compound  space group  system  theory  remark  defect formation energy [eV]
Mo$_{2}$S$_{3}$Se  P3m1, trigonal  neutral Mo interstitial (Mo$_\text{i}$), 24-atom cell, from the pure elements  r²SCAN  doubtful: it includes the strain energy of another functional's geometry  2.89
HfZrSiGeO$_{8}$  I$\bar{4}$m2, tetragonal  neutral O vacancy (VO) (next to 1 Si), 36-atom cell, from the pure elements  GGA-PBE  doubtful: it includes the strain energy of another functional's geometry  5.46
Sc$_{3}$InAl$_{2}$N$_{6}$  P3m1, trigonal  neutral Sc vacancy (VSc) (site 3 of 3), 48-atom cell, from the pure elements  SevenNet-l3i5 (machine-learned potential)  -  7.61
CdSnO$_{3}$  R32, rhombohedral  neutral Sn vacancy (VSn), 30-atom cell, from the pure elements  PET-OMat-S+D3(BJ) (machine-learned potential)  -  10.59
GeSb$_{2}$STe$_{3}$  -  neutral Sb vacancy (VSb) (site 1 of 2) in a sheet, 28-atom cell, from the pure elements  MACE-MPA-0 (machine-learned potential)  -  0.70
In$_{2}$PSb  R3m, rhombohedral  neutral P vacancy (VP), 28-atom cell, from the pure elements  GGA-PBEsol  -  1.76
Bi2Te2Se  -  neutral Bi-on-Se antisite in a sheet, 35-atom cell, from the pure elements  TPSS  doubtful: it includes the strain energy of another functional's geometry  2.02
CoSbS  P2$_{1}$3, cubic  neutral S vacancy (VS), 24-atom cell, from the pure elements  r²SCAN  -  3.25
TiSiO4  F-43m  neutral Si vacancy, 24-atom cell, from the pure elements  GGA-PBEsol  -  16.76
Zn3SSeTe  P3m1, trigonal  neutral vacancy on the zinc sublattice (VZn) (next to 3 S and 1 Se), 24-atom cell, from the pure elements  SevenNet-l3i5 (machine-learned potential)  -  2.35
Al$_{7}$Te$_{10}$  R32, rhombohedral  neutral interstitial Li (Li$_\text{i}$), 34-atom cell, Te-rich  SCAN  doubtful: it includes the strain energy of another functional's geometry  -0.45
SnGe$_{2}$Si$_{3}$N$_{8}$  Pm, monoclinic  neutral Si-on-Ge antisite defect (SiGe) (site 1 of 2), 42-atom cell, from the pure elements  GGA-PBE  -  -2.50
Fe$_{2}$Ni$_{3}$  R$\bar{3}$m, rhombohedral  neutral Fe vacancy (VFe), 35-atom cell, Ni-rich  MACE-MPA-0 (machine-learned potential)  -  1.55
CdHgSeTe  Pmm2, orthorhombic  neutral Se vacancy (VSe), 32-atom cell, from the pure elements  r²SCAN  -  2.16
Ga4PAs2Sb  Pmm2  neutral Sb-on-As antisite (site 2 of 2), 32-atom cell, from the pure elements  MACE-MPA-0+D3(BJ) (machine-learned potential)  -  0.57
MgPb2SSe2  P-3m1  neutral Pb-on-Mg antisite, 24-atom cell, from the pure elements  GGA-PBE  -  1.51
Sr$_{2}$NbTiO$_{6}$  P4/mmm, tetragonal  neutral Sr vacancy (VSr), 30-atom cell, from the pure elements  GGA-PBEsol  -  3.53
GaAl$_{4}$Sb$_{5}$  Imm2, orthorhombic  neutral Sb-on-Al antisite defect (SbAl) (site 1 of 2), 30-atom cell, from the pure elements  MACE-MPA-0 (machine-learned potential)  -  1.14
Hf2Te3S3  -  neutral Te-on-S antisite (site 3 of 3) in a sheet, under +1% of biaxial strain in its plane, 32-atom cell, from the pure elements  GGA-PBEsol  -  0.90
HfTi$_{2}$GeO$_{8}$  C222, orthorhombic  neutral O vacancy (VO) (next to 1 Hf and 2 Ti), 36-atom cell, from the pure elements  SevenNet-l3i5 (machine-learned potential)  -  5.19
Ca$_{2}$Ti$_{2}$MnO$_{8}$  C2/m, monoclinic  neutral interstitial F (F$_\text{i}$), 26-atom cell, from the pure elements  r²SCAN  doubtful: it includes the strain energy of another functional's geometry  -0.17
RuNiAl$_{2}$  Fm$\bar{3}$m, cubic  neutral Ru vacancy (VRu), 32-atom cell, from the pure elements  GGA-PBE  doubtful: it includes the strain energy of another functional's geometry  0.63
MgCdSnSiO$_{6}$  R3, rhombohedral  neutral Cd-on-Sn antisite defect (CdSn), 70-atom cell, from the pure elements  MACE-MPA-0 (machine-learned potential)  -  3.55
4H-SiC  -  neutral C-on-Si antisite defect (CSi) (site 2 of 2), 32-atom cell, C-rich  PBE+D3(BJ)  -  3.20
HfTiPtSe6  P3m1  neutral Pt-on-Ti antisite, 36-atom cell, from the pure elements  optB88-vdW  doubtful: it includes the strain energy of another functional's geometry  2.86
GeSi$_{6}$  Cm, monoclinic  neutral Si-on-Ge antisite defect (SiGe) (site 2 of 2), 42-atom cell, Si-rich  GGA-PBEsol  doubtful: it relaxed to a cell whose proportions differ from the given one's by over 8%  0.00
TaC  I4/mmm  neutral C vacancy, under -1.6% of biaxial strain in the (001) plane, 32-atom cell, C-rich  MACE-MPA-0 (machine-learned potential)  -  0.09
TiTa$_{2}$NbC$_{4}$  R3m, rhombohedral  neutral C vacancy (VC) (next to 6 Ta), 32-atom cell, from the pure elements  MACE-MPA-0 (machine-learned potential)  -  0.43
Ba$_{2}$FeNbO$_{6}$  P4/mmm, tetragonal  neutral O vacancy (VO) (next to 2 Nb), 30-atom cell, from the pure elements  GGA-PBEsol  not the ground state  5.28
In$_{3}$NPAs  P3m1, trigonal  neutral In vacancy (VIn) (next to 1 As and 3 P), 36-atom cell, from the pure elements  MACE-MPA-0 (machine-learned potential)  -  2.80
MnZnAl$_{4}$Te$_{8}$  P1, triclinic  neutral Al vacancy (VAl) (site 2 of 2), 28-atom cell, from the pure elements  r²SCAN  doubtful: it includes the strain energy of another functional's geometry  3.10
Cd5HgS6  P3m1  neutral S vacancy (site 2 of 6), 36-atom cell, from the pure elements  PBE+D3(BJ)  doubtful: it includes the strain energy of another functional's geometry  2.34